At the r2SCAN level, tetragonal zircon bismuth orthovanadate ([100] axis strained uniaxially by +0.8%) shows a strain energy of 0.492 meV/atom and a uniaxial stress σ (positive in tension) of 1.348 GPa.